At the HSE level, interstitial C near the interface of SiO2 on the polar faces of 4H-SiC (model 3) (1.3 Å into the amorphous SiO2 from interface 1, the Si face, (0001), of 4H-SiC against SiO2, bonded to 1 O + 1 Si at charge +2, bonded to 1 O + 2 Si at charge -2) (remark: one site in one model) shows a total spin magnetization in charge state -2 of 0.00 μB, a nearest-neighbor distance of the C atom, to O, charge state -2 of 1.413 Å and an IAO partial charge on C (charge state -2) of -0.68 e.